DFT results

We ran r2SCAN meta-GGA on an O atom (bonded to 1 In and 2 Ga; 3.00 Å from the defect) at interstitial H (charge +1; as a hydroxyl; nearest metals In at 2.6 Å, In at 2.8 Å, In at 2.8 Å, Ga at 3.3 Å and In at 3.6 Å) in In-Ga-O in the amorphous phase (In:Ga at. ratio 2:1) (remark: not checked against measurements; a learned potential made the glass; without the cell's charged background, about 0.2 eV higher per unit of positive charge; with the core hole its sign may differ) and found that its initial-state O 1s core-level shift (CLS) from the mean O binding energy in the defect-free film is 0.22 eV and its defect-induced initial-state shift in the O 1s binding energy of the same atom is -0.43 eV.

When the band of the Hf-O stretch of O bonded to Hf and Mo (mixed with the Mo-O stretch of O bonded to three Hf and Mo; Hf-O stretch of O bonded to two Hf and Mo; one mode per cell) at the reacting site after the step MoO2Cl2 → MoO2Cl* + Cl* on m-HfO2(-111) surface without adsorbates (1.3 nm² cell) is calculated with DFT (PBEsol) (remark: not checked against measurements; the product may have lower forms; rough, from few k-points), the integrated IR absorption intensity per cell, summed over both in-plane polarisations is 13 km/mol.

We ran DD-r2SCAN on Ga on the Ti site in rutile O2Ti (space group P42/mnm) (net spin 1 μB at charge 0 and 0 μB at charge -1) (remark: depends on the cell's size; such values missed their lab check) and found that its vertical optical emission energy, conduction band to defect, charge 0 before capture is 1.69 eV.

When an In atom (bonded to 4 O; to 5 O without the defect; 2.41 Å from the defect) at an O vacancy (charge +2; the missing O was bonded to 2 In and 2 Zn; nearest metals Zn at 2.3 Å, In at 2.4 Å, In at 2.4 Å, Zn at 2.7 Å and In at 3.8 Å) in In-Zn-O in the amorphous phase (In:Zn at. ratio 5:1) is calculated with r2SCAN meta-GGA (remark: not checked against measurements; a learned potential made the glass; without the cell's charged background, about 0.2 eV higher per unit of positive charge; with the core hole its sign may differ), the initial-state In 1s core-level shift (CLS) from the mean In binding energy in the defect-free film is 0.39 eV and the defect-induced initial-state shift in the In 1s binding energy of the same atom is 0.48 eV.

We ran r2SCAN+rVV10 on the band of the C-C stretch of CH bonded to two C (mixed with the bend of CH bonded to two C; the highest in wavenumber of 3 such; 2 modes per cell) at the reacting site after the step O-H* + SiPh(OMe)3 → O-SiPh(OMe)2* + MeOH on hydroxylated α-Al2O3(0001), with 15.3 bridging OH per nm² (1.4 nm² cell) (remark: not checked against measurements; the product may have lower forms) and found that its integrated IR absorption intensity per cell, polarised along the surface normal is 0.2 km/mol.

We ran HISS on Sc on the Y site in cubic O3Y2 (on the Y site with 6 O neighbours at a mean 2.28 Å, net spin 1 μB at charge +1 and 0 μB at charge 0) (remark: the host itself traps this carrier about as well; this method missed its lab check) and found that its ε(0/+1) − Ev is 0.76 eV and its Ec − ε(0/+1) is 5.66 eV.

We ran r2SCAN meta-GGA on an O atom (bonded to 2 Ga and 1 Zn; 3.28 Å from the defect) at an O vacancy holding one H (charge -1; as H on metal; the missing O was bonded to 1 In, 2 Ga and 1 Zn; nearest metals Ga at 1.8 Å, In at 1.9 Å, Ga at 2.3 Å, Zn at 2.3 Å and Ga at 3.5 Å) in amorphous In-Ga-Zn oxide (In:Ga:Zn = 3:2:1) (remark: such values missed their lab check; a learned potential made the glass; metals trap two of the electrons, and in HSE06 such forms are almost never as stable as charge +1) and found that its ¹⁷O quadrupolar coupling constant C_Q is 3.53 MHz and its electric field gradient asymmetry parameter is 0.54.

We ran rev-vdW-DF2 on the band of the rock of CH3 bonded to N (mixed with the antisymmetric N-C stretch of CH3 bonded to N; the 4th highest in wavenumber of 4 such; one mode per cell) at the reacting site after the step SiMe3(NMe2) → SiMe3* + NMe2* on bare (110)-oriented Mo (1.1 nm² cell) (remark: not checked against measurements; the product may have lower forms) and found that its integrated IR absorption intensity per cell, polarised along the surface normal is 0.0 km/mol.

We ran LAK on r2SCAN geometries on an O atom (bonded to 3 Ga; 3.19 Å from the defect) at an O vacancy holding one H (charge -1; as H on metal; the missing O was bonded to 1 In and 2 Ga; nearest metals Ga at 1.8 Å, In at 2.1 Å, Ga at 2.4 Å, In at 3.0 Å and Ga at 3.6 Å) in In-Ga-O in the amorphous phase (In:Ga at. ratio 1:2) (remark: such values missed their lab check; a learned potential made the glass; it may ionize in a larger cell; metals trap two of the electrons, and in HSE06 such forms are almost never as stable as charge +1) and found that its ¹⁷O quadrupolar coupling constant C_Q is 5.70 MHz.

When a Ga atom (bonded to 4 O; 3.05 Å from the defect) at an O vacancy (charge +2; the missing O was bonded to 3 Ga; nearest metals Ga at 2.1 Å, Ga at 2.1 Å, Ga at 2.2 Å, Ga at 3.1 Å and Ga at 3.1 Å) in amorphous-phase Ga2O3 is calculated with HSE06 on r2SCAN geometries (remark: such values missed their lab check; a learned potential made the glass), the NQCC C_Q for Ga-71 is -24.0 MHz.

When the Co-S pair (Co on Cu's site and S on Cu's site) in Cu (space group Fm-3m) (108-site supercell) is calculated with PBEsol on rescaled r2SCAN geometries (remark: not checked against measurements; only an order of magnitude, with no vibrational entropy), the equilibrium log₁₀[c_pair/(c1 c2)] in dilute solution at 100 °C (c1 and c2 for unpaired atoms, all concentrations per host atom) is 3.7 and the equilibrium log₁₀[c_pair/(c1 c2)] in dilute solution at 400 °C (c1 and c2 for unpaired atoms, all concentrations per host atom) is 2.6.

When H diffusion along the Σ7 (21-30)[0001] symmetric tilt grain boundary in hcp Ru is calculated with DFT (PBEsol) (remark: the same calculation in r2SCAN missed its lab check), the substitutional H energy relative to the most stable H site there is 1.10 eV and the ΔE(H_i) relative to the most stable H state there is 0.00 eV.